First-principles data

Crystal & System & Theory & Remark & Shortest Bi-Cu distance from the solute [Å] & Shortest Bi-Ta distance from the solute [Å] & Bader charge of the Bi solute [e] & Voronoi volume of the Bi solute [Å³] \\
\hline
Bi segregant at the Ta-terminated Cu(111)/WC-type TaN(0001) coincidence interface & most energetically favourable site, 1 impurity atom per 0.66 nm², cell matching 4:3, misorientation 30°, strain on TaN -0.6%/-0.6% & DFT-r2SCAN & an idealized interface, with no sites tried inside the TaN & 2.50 & 2.72 & -0.07 & 14.6 \\